Ta (#229), randomly distributed Sn_Ta substitutional defects, 6.0 per 100 lattice sites, atoms at rest, averaged over directions | LDA + Kubo-Greenwood on PBEsol geometries | residual resistivity 39.6 μΩ cm | residual resistivity per defect concentration 6.6 μΩ cm per % of sites
W (#229), randomly distributed Ge_W substitutional defects, 3.0 per 100 lattice sites, atoms at rest, averaged over directions | LDA + Kubo-Greenwood on PBEsol geometries (remark: spin-orbit coupling, which is left out, would probably raise it) | residual resistivity 24.2 μΩ cm | residual resistivity per defect concentration 8.1 μΩ cm per % of sites
CuAl (C2/m), randomly placed F atoms on Cu sites, 6.0 per 100 lattice sites, or 12% of the Cu sites, atoms at rest, averaged over directions | r2SCAN + Kubo-Greenwood on PBEsol geometries (remark: many defects may have changed form on relaxing) | residual resistivity 68.8 μΩ cm | residual resistivity per defect concentration 11 μΩ cm per % of sites
Mo (#229), randomly distributed Pd_Mo substitutional defects, 12.0 per 100 lattice sites, atoms at rest, averaged over directions | LDA + Kubo-Greenwood on PBEsol geometries | residual resistivity 55.7 μΩ cm | residual resistivity per defect concentration 4.6 μΩ cm per % of sites
Al3Sc (Pm-3m), randomly placed In atoms on Al sites, 25.0 per 100 lattice sites, or 33% of the Al sites, atoms at rest, averaged over directions | LDA + Kubo-Greenwood on PBEsol geometries (remark: over 15% unsure, as the sampled cells differ) | residual resistivity 12.9 μΩ cm | residual resistivity per defect concentration 0.52 μΩ cm per % of sites
Rh (#225), randomly distributed Ge_Rh substitutional defects, 12.0 per 100 lattice sites, atoms at rest, averaged over directions | PBEsol + Kubo-Greenwood | residual resistivity 43.7 μΩ cm | residual resistivity per defect concentration 3.6 μΩ cm per % of sites
Ru (#194), randomly distributed Re_Ru substitutional defects, 6.2 per 100 lattice sites, atoms at rest, averaged over directions | LDA + Kubo-Greenwood on PBEsol geometries | residual resistivity 3.5 μΩ cm | residual resistivity per defect concentration 0.56 μΩ cm per % of sites
Al2 Cu1 (#140), randomly distributed Ti_Al substitutional defects, 2.9 per 100 lattice sites, or 4% of the Al sites, atoms at rest, averaged over directions | LDA + Kubo-Greenwood on PBEsol geometries | residual resistivity 30.3 μΩ cm | residual resistivity per defect concentration 11 μΩ cm per % of sites
Al (Fm-3m), randomly placed W atoms on Al sites, 2.9 per 100 lattice sites, atoms at rest, averaged over directions | r2SCAN + Kubo-Greenwood on PBEsol geometries | residual resistivity 20.8 μΩ cm | residual resistivity per defect concentration 7.2 μΩ cm per % of sites
Ni3Al (Pm-3m), randomly placed Ni vacancies, 12.0 per 100 lattice sites, or 16% of the Ni sites, begun with parallel moments, atoms at rest, averaged over directions, two spin channels in parallel | PBEsol + Kubo-Greenwood (remark: spin mixing could raise it; spin-orbit coupling, which is left out, would probably raise it; any ferromagnetism of this host is weak, and may not be real; a cell changed shape, which a film might not allow) | residual resistivity 68.5 μΩ cm | residual resistivity per defect concentration 5.7 μΩ cm per % of sites
non-crystalline Ni30Al45N25, melt-quenched, atoms at rest | LDA + Kubo-Greenwood on PBEsol geometries (remark: the same calculation in r2SCAN missed its lab check on glasses; the true value may be far higher, owing to localization; its elements have begun to separate, so it may depend on the cell's size; not fully relaxed; a learned potential made the glass) | residual resistivity 337 μΩ cm